{"formula": "intermetallic Ti3Mn2", "sg": "P4/mmm", "xc": "r2SCAN", "colour CIELAB (L*)": 74, "colour CIELAB (a*)": 1, "colour CIELAB (b*)": -2, "colour CIELAB (C*)": 2}
{"formula": "WB2 (tungsten diboride)", "sg": "R-3m", "xc": "r2SCAN", "colour CIELAB (L*)": 73, "colour CIELAB (a*)": 5, "colour CIELAB (b*)": 0.00, "colour CIELAB (C*)": 5}
{"formula": "Au2In", "sg": "Cmc21", "xc": "r2SCAN", "colour CIELAB (L*)": 91, "colour CIELAB (a*)": 0.00, "colour CIELAB (b*)": 2, "colour CIELAB (C*)": 2}
{"formula": "intermetallic YCu5", "sg": "F-43m", "xc": "r2SCAN", "colour CIELAB (L*)": 82, "colour CIELAB (a*)": -3, "colour CIELAB (b*)": 5, "colour CIELAB (C*)": 6}